At the r²SCAN+rVV10 level, single Ni atom on S-deficient freestanding monolayer 1T-HfS2, with a closest pair of S atoms removed from the top and bottom surfaces (as adsorbed, periodic sheet model with 46 atoms) (remark: the spin state depends on the k-mesh) shows an energy of the highest occupied state referenced to the atom-side vacuum level of -5.08 eV and a LUMO level, with the atom-side vacuum level as zero of -4.97 eV. At the RPBE//r²SCAN+rVV10 level, the ligand transfer F* + GaCl3 → Cl* + GaFCl2, which hands Cl to a top Zr atom (originally bonded to 5 F and 3 O) on fluorinated m-ZrO2(-111), F areal density 18.0 × 10¹⁴ cm⁻² (1.33 nm^2 surface supercell) (remark: not checked against measurements; other bonds change too; the starting site has a lower form; the surface is metastable, as it has a lower form) shows a net reaction energy including product desorption, relative to the separated reactants of 0.88 eV, a reaction energy from the separated reactants to the adsorbed products, before desorption of 1.00 eV and an energy change on desorption of the gaseous product of -0.12 eV. According to transition-state theory with Eckart tunneling on ωB97M-V//ωB97X-D3(BJ), the gas-phase reaction HfCpCl3 + C6H5OH → Hf(OC6H5)CpCl2 + HCl (second reactant: a molecular model of a phenolic hydroxyl; surface modeled: an oxidised carbon mask, or a resist) (remark: not checked against measurements) has a base-10 logarithm of the limiting high-pressure rate constant k_∞ in cm³ molecule⁻¹ s⁻¹ at 100 °C of -19.3, a base-10 logarithm of the limiting high-pressure rate constant k_∞ in cm³ molecule⁻¹ s⁻¹ at 200 °C of -18.8, a base-10 logarithm of the limiting high-pressure rate constant k_∞ in cm³ molecule⁻¹ s⁻¹ at 300 °C of -18.4 and a base-10 logarithm of the limiting high-pressure rate constant k_∞ in cm³ molecule⁻¹ s⁻¹ at 400 °C of -18.1. At the r²SCAN molecular dynamics level, a recoiling Ge atom in germanium (Ge) in Fd-3m, #227 (one simulation of a primary knock-on atom with 4 bonds to germanium, 0 K cell of 144 atoms, launched with 17.2 eV roughly 3° off [100] and 52° from head-on toward a bonded neighbor, launch line passing 1.9 Å from the germanium atom 1.5 Å ahead) shows a recoil atom kinetic energy after 59.53 fs of 6.57 eV, a recoil atom kinetic energy after 89.51 fs of 0.35 eV, a recoil atom kinetic energy after 133.52 fs of 0.05 eV, a recoil atom kinetic energy after 201.02 fs of 0.76 eV, a recoil atom kinetic energy after 297.63 fs of 0.27 eV and a recoil atom kinetic energy after 446.23 fs of 0.10 eV. According to r²SCAN+rVV10//rev-vdW-DF2, TiCpNCl3 adsorbed on N/Ti-terminated TiN(100) (remark: the same calculation in rev-vdW-DF2 missed its lab check) has a formation energy referenced to solid Ti and gas-phase CH4, HCl, NH3 and H2 of -1.50 eV. At the TASK on r²SCAN geometries level, crystalline InGaZnO4 (R3m) containing 7.7×10²⁰ cm⁻³ of substitutional Nb on 6.25% of the Zn positions (gallium and zinc occupying different crystal layers, neutral dopant superlattice, r2SCAN cell parameters of the undoped host, SOC excluded) (remark: not checked against measurements; dopant states pin the Fermi level, so the carrier count is an estimate) shows a total spin moment per impurity of 1.81 Bohr magnetons, a Nb local moment of 1.40 Bohr magnetons and a magnetic moment on the atoms neighboring Nb of -0.05 Bohr magnetons. According to LDA, wurtzite-type Al0.67Sc0.33N with indium substituted on 16.7% of the cation sites (zero stress, one Al24Sc16In8N48 special quasirandom structure (SQS)) (remark: the same calculation in r2SCAN+rVV10 missed its lab check) has a high-frequency dielectric constant perpendicular to the c axis of 5.71 and an ε∞ (E ∥ c) of 6.05. At the HSE06 level, a La vacancy (VLa) in hexagonal lanthana (charge 0, spin 1/2, about C1 symmetry, nucleus: La with 8 O at 2.32 to 2.91 Å, 2.84 Å from the atom with the most spin) (remark: a lower, rearranged state exists; the state is in doubt; the isotropic part lacks core polarization) shows a smallest-magnitude principal value of the HFC tensor A(¹³⁹La) of -11.3 MHz, a ¹³⁹La A-tensor principal component (intermediate in magnitude) of -16.3 MHz and a lanthanum-139 principal hyperfine constant A_zz (largest in magnitude) of -21.9 MHz. According to PBEsol + Landauer transport, the Σ3 (111)[1-10] symmetric tilt grain boundary (coherent twin) in fcc Rh (remark: the same calculation in r2SCAN missed its lab check) has a resistance-area product of 0.0775 fΩ m², an average probability of electron reflection of 14.6 % and a Landauer G/A of 1.878 ×10¹⁵ S/m². At the PBE0-D3(BJ) on a saddle from the learned potential OrbMol-v2 level, the gas-phase protolysis IrH(CO)4 + HCl → IrCl(CO)4 + H2 (remark: not checked against measurements; DFT didn't confirm this saddle) shows a singlet transition-state energy without ZPE relative to the free reactants of 157.1 kJ mol⁻¹. According to PBE0-D3(BJ)//ωB97X-D3(BJ), the gas-phase dissociative ionization e⁻ + iBu → Me2C=CH2⁺ + H + 2 e⁻ (parent molecule: isobutyl radical) (remark: not checked against measurements) has a minimum energy thermochemically required for the reaction at 0 K of 10.17 eV. At the PBEsol + Boltzmann transport with a constant mean free path level, LiCu2P2 in I4/mmm, #139 (crystal structure from r2SCAN) (remark: the same calculation in r2SCAN missed its lab check) shows an apparent carrier concentration from the magnitude of the mean Hall coefficient at 295 K of 2.78 ×10²² cm⁻³ and a 295 K Hall mobility per nm of MFP of 1.31 cm² V⁻¹ s⁻¹. According to RPBE on r²SCAN+rVV10 geometries, one Zr atom on free-standing monolayer 1H-WS2 with one S vacancy in the upper face (remark: the same calculation in r2SCAN+rVV10 missed its lab check) has an E_ads at the most favorable site, referenced to the isolated atom, positive for binding of 5.54 eV, a penetration transition-state energy vs. free atom of 1.63 eV, a ΔE_min (ref. adatom on pristine sheet) of -3.79 eV and a transition-state energy for passing through the sheet, relative to an adatom on the pristine sheet of 3.39 eV. According to harmonic transition-state theory on optB88-vdW//rev-vdW-DF2, CH3CH2OH* dissociation to CH3CH2O* and H* on the PhEt-covered Ru(0001) surface (1.3 PhEt/nm²) (1.59 nm² cell, PhEt: ethylbenzene) (remark: the same calculation in rev-vdW-DF2 missed its lab check on clean surfaces' barriers; any barrier to entering the layer is left out) has a log₁₀ of the reaction probability per gas-surface collision at 300 °C, without blocking by the layer of -1.7. At the PBEsol level, polar orthorhombic (Pca21) Hf0.5Zr0.5O2 with Ga on 6.25% of the cation sites and compensating vacancies on 1.56% of the O sites ((001) film at 0% biaxial strain, one quasi-random Hf15Zr15Ga2O63 cell, single domain, axis 1 the long one and 3 along the polarization as counted from fluorite) (remark: not checked against measurements) shows a C11 of 330 GPa, a C22 of 375 GPa, a C33 of 380 GPa, a C23 of 129 GPa, a C13 of 105 GPa and a C12 of 133 GPa. According to B3LYP-D4/C-PCM with 12 explicit outer waters, aqueous [Fe(C3H2O4)(H2O)4]⁺ (octahedral, sextet, ligand bound by 2 carboxyl O; ligand, in any protonation state: malonate) has a mean Fe–O_carboxyl distance of 1.962 Å, a mean Fe–O(water) bond distance of 2.070 Å, a number of solute–outer water hydrogen bonds with the solute as donor of 8 and a number of hydrogen bonds donated to the solute by outer-shell water molecules of 3.